At the r²SCAN level, BiInSb<sub>2</sub>O<sub>8</sub> [I-4] shows an electron effective mass of 1.32 mₑ. At the HSEsol level, SnLi<sub>2</sub>F<sub>6</sub> [R3] shows an electron effective mass of 0.79 mₑ.